## HfMoS4 [P-6m2]
optB88-vdW results
remark: doubtful
DOS near EF (about ±0.2 eV): 0.134 states/eV per atom

## NbTa2VC4 [Pmm2, No. 25], -0.75% uniaxial strain along [100]
r²SCAN results
remark: doubtful: the average over energy may be far from the value at the Fermi level itself, and can even change the other way
DOS near EF (about ±0.2 eV): 0.400 states/eV per atom

## Al8YCa [Cmmm, No. 65]
r²SCAN results
DOS near EF (about ±0.2 eV): 0.531 states/eV per atom

## Sb (antimony) [Pm-3m, No. 221], at 1.5 GPa
GGA-PBE results
DOS near EF (about ±0.2 eV): 0.487 states/eV per atom
average band velocity magnitude at EF: 15.78 10⁵ m/s